{"compound": "triclinic K4H4SeS3", "space_group": "P1", "method": "DFT (PBEsol)", "avg. NN distance (S) [Å]": 1.356}